Calculated properties

| formula | space group | case | theory | remark | result |
|---|---|---|---|---|---|
| Ge2Si5C | Amm2 | - | r2SCAN | - | atomic volume 18.2 Å3/atom |
| beta′-TiCu4 | - | - | LAK | - | D(E) averaged from about 0.2 eV below to about 0.2 eV above E_F 0.473 states/eV per atom |
| Pt3Al | Pm-3m | - | HISS+SOC | without LO-TO splitting | highest-frequency Γ mode without LO–TO splitting 226 cm-1 |
| MoPt2 | Immm, orthorhombic | uniaxially strained by -1% along [100] | PBEsol | - | softest optical mode frequency at q = 0 (negative if unstable) 110.9 cm-1 |